DFT results

## non-crystalline In-Zn oxide of metal composition In:Zn = 5:1, O atom (bonded to 2 In and 2 Zn; 2.97 Å from the defect) at an O vacancy holding one H (charge -1; as H on metal; the missing O was bonded to 3 In; nearest metals In at 1.7 Å, In at 2.0 Å, In at 2.3 Å, In at 2.9 Å and Zn at 3.4 Å)
LAK on r2SCAN geometries results
remark: such values missed their lab check; a learned potential made the glass; the structure isn't a minimum in HSE06; it may ionize in a larger cell; metals trap two of the electrons, and in HSE06 such forms are almost never as stable as charge +1
C_Q (e²qQ/h) of ¹⁷O: 2.18 MHz

## bare β-Si3N4 (10-10) surface, Cl atom (in Cl2Zr; bonded to Zr, and to Si of the surface) of reacted ZrCl4 (split into Cl2Zr (on N and Si) and 2 × Cl (on Si)), adsorbate coverage of 0.76 per nm²
HSE06 ΔSCF on r2SCAN+rVV10 geometries results
remark: its lab check passed, but had no case like this; other products may be lower
BE(Cl 2p3/2) relative to E_vac of the surface prior to adsorption (single-line experimental calibration): 206.63 eV

## clean monoclinic HfO2(001), ordered monolayer of the alcohol C10H5F17O (R-OH → RO* + H*, R = 1H,1H,2H,2H-perfluorodecyl, H* on a surface anion), 1.9 × 10¹⁴ molecules/cm², 1 per cell
rev-vdW-DF2 results
remark: this kind of calculation missed its lab check; such tilts were far too large; the reference surface relaxed to a lower form
tail-group tilt (from surface normal): 66 °

## the reaction AlH(CH3)2* → Al(CH3)2* + H* on Al/Sc-terminated Al3Sc(111) precovered with 2.5 Me-amd per nm², 2.03 nm² cell, Me-amd: N,N'-dimethylacetamidinate
harmonic transition-state theory on r2SCAN+rVV10//rev-vdW-DF2 results
remark: the same calculation in rev-vdW-DF2 missed its lab check on clean surfaces' barriers
log10 k_f(200 °C) in s⁻¹: 12.9
log10 k_f(300 °C) in s⁻¹: 12.9
log10 k_f(400 °C) in s⁻¹: 12.9
log10 of the reverse rate constant in s⁻¹ at 300 °C, per site at unit coverages: 9.9
log10(s_r) at 300 °C, with s_r the reactive sticking coefficient without blocking by the layer: 0.0

## amorphous Ga2O3, reaction Ga-O + H2 → Ga-H + H-O of one molecule with one Ga-O bond, at one 1.87 Å bond picked as typical, with the attacked Ga bonded to 4 O, and the leaving O to 3 Ga at angles of 111° and 121° to the bond
r2SCAN on r2SCAN+rVV10 geometries results
remark: barely checked against measurements; a learned potential made the glass; other bonds change too; probably about 0.2 eV too low, to judge by coupled cluster on molecules; the search is unsure in glasses with a metal; reducing the cations instead may be far more favourable
reaction barrier measured from the free molecule and the empty glass: 2.37 eV
activation energy relative to the molecule's lowest-energy state next to the bond: 1.24 eV

## tetragonal (P42/nmc) ZrO2 with Ti on 12.5% of the cation sites, clamped to the polar phase's (111) plane at 0% biaxial strain, in its own lowest orientation, one quasi-random Zr28Ti4O64 cell
HSE06 on r2SCAN+rVV10 geometries results
remark: not checked against measurements
highest occupied energy level vs. that of the ferroelectric Pca2_1 film, aligned on the anions: -0.12 eV
CBM relative to the polar Pca21 film's CBM, anion-aligned: 0.13 eV

## H-terminated Ge(110) except at the reaction site, reaction C2H4(g) → C2H4* (addition to dangling bonds; one C atom bonds to each site) at two top atoms that face each other across a trough (bare Ge and bare Ge), 1.36 nm² surface cell
r2SCAN+rVV10 results
remark: not checked against measurements
pre-reaction adsorption energy, negative when bound: -0.55 eV
energy of the product relative to the separated reactants: -2.15 eV

## 4H-silicon carbide (P63mc), (Ga_Si–O_i) defect complex, ground-state configuration in each charge state
r2SCAN results
remark: the pair may not be bound; not checked against measurements
ε(0/-) − E_v: 1.23 eV
pressure coefficient of ε(0/-1) − E_V: 1 meV/GPa
d[E_C − ε(0/-1)]/dP: 1 meV/GPa

## α-cristobalite SiO2(101) surface with 4.9 single silanol groups per nm², band of the bend of OH bonded to Si (the 3rd highest in wavenumber of 3 such; one mode per cell) at the reacting site before the step Ge-O-H* + Hf(NMe2)4 → Ge-O-Hf(NMe2)3* + HNMe2 (earlier: GeCl4 binds at O-H and loses Cl as HCl, then H2O replaces the grafted group's Cl with OH, releasing HCl (three times)), cell area 1.6 nm²
rev-vdW-DF2 results
remark: not checked against measurements
infrared intensity I_⊥ (per cell, field perpendicular to the surface plane): 29 km/mol

## amorphous HfO2 on an amorphous In3GaZn2O8 substrate, O atom (bonded to 4 Hf at 2.09 to 2.51 Å; 1.9 Å into the amorphous HfO2 from the interface) in a stack
PBEsol ΔSCF on HSE06 geometries results
remark: atoms' shifts narrowly missed their lab check; one small model of the interface
O 1s binding energy shift relative to the average inside the amorphous HfO2: 0.11 eV
O 1s XPS shift (initial-state part, referenced to the average peak position inside the amorphous HfO2 film): 0.17 eV
core-hole screening contribution to the O 1s shift with respect to the average line in the interior of the amorphous HfO2: -0.06 eV

## α-Al2O3 (R-3c), Ge on Al's site next to Zn on Al's site, charge -1, spin 1/2, about C3 symmetry, nucleus: Zn with 6 O at 1.93 to 2.22 Å, part of the defect, 2.8 Å from the atom with the most spin
PBEsol on HSE06 geometries results
remark: this charge is never the stable one; the isotropic part lacks core polarization
isotropic hyperfine coupling constant of ⁶⁷Zn: -1.20 MHz
b(⁶⁷Zn) (hyperfine convention A∥ = a + 2b): 0.09 MHz

## a rearranged form of bare monoclinic ZrO2(001), after adsorbing 5.6 HCl per nm², 1.07 nm² cell
r2SCAN+rVV10 results
remark: a rebuilt layer, which a real surface needn't reach
number of broken back bonds per cell: 2